Simulation summary

Crystal, Space group, System, Theory, Remark, Enthalpy of formation [eV per atom]
MgCd2Te3, Cc, -, DFT (PBEsol), -, -0.5
WReS4, "Pmmn, #59", "ultrathin sheet, 1-layer", hybrid DFT (HSE06), doubtful: it includes the strain energy of another functional's geometry, -0.6
Ti6CrMn2Ir3, "Cmmm, #65", -, DFT (r2SCAN), -, -0.6
Ti5V7, P-3m1, -, DFT (PBEsol), -, 0.1
RuNi3SiGe, Pm, -, PET-OMat-S (machine-learned potential), -, -0.4
ordered Cd0.5Hg0.25Mg0.125Zn0.125Te, "P1, #1", -, AM05, doubtful: it includes the strain energy of another functional's geometry, -0.4
TaNi2Te3, "P21/m, #11", "ultrathin sheet, 1-layer", MS1, doubtful: it includes the strain energy of another functional's geometry, -0.4
La2BiS, "R-3m, #166", -, DFT-LDA, doubtful: it includes the strain energy of another functional's geometry, -1.6
La4RuAu3, "Pmm2, #25", -, PET-OMAD-S (machine-learned potential), doubtful: it relaxed to a cell whose proportions differ from the given one's by over 8%, -0.7
Fe2Al, "P-3m1, #164", -, DFT (r2SCAN), -, -0.2
Ag5Sn, Cmmm, -, DFT (PBEsol), -, 0.0
Mn5Ga6, Immm, -, hybrid DFT (HSE06), doubtful: it includes the strain energy of another functional's geometry, 0.0
distrontium cerium oxide, "Pbam, #55", -, DFT (PBEsol), -, -3.1
Sr3In3SnGe2H3, "R3, #146", -, SCAN+rVV10, -, -0.5
ordered In0.4Al0.6P0.4As0.6, "Imm2, #44", -, SevenNet-0 (machine-learned potential), -, -0.4
RbPt2S3, "R-3m, #166", -, PET-OMat-S+D3(BJ) (machine-learned potential), -, -0.7